DFT results

r2SCAN molecular dynamics gives one impact of a neutral 15 eV Ar atom on adsorbate-free Cu(111) (incident along the normal, on a line that passes 0.71 Å from Cu at the top and 1.90 Å from Cu at the top, slab at 0 K) (remark: not checked against measurements; one trajectory, not a mean) a kinetic energy of the scattered Ar of 3.76 eV, a ratio of outgoing to incoming kinetic energy for scattered argon of 25.1 %, an Ar reflection angle (from the surface normal) of 30 degrees and a deflection angle of the reflected Ar from its incoming direction of 150 degrees.